Computed values

Calculations on the neutral point defect Vac$_{\mathrm{Pd}}$ in tetragonal AlAg$_{2}$Pd$_{2}$ (I4/mmm, #139) (25-atom simulation cell) with r²SCAN yield a mean outward shift of the defect site's first shell of neighbours of -0.034 Å and a largest shift of a host atom of 0.054 Å.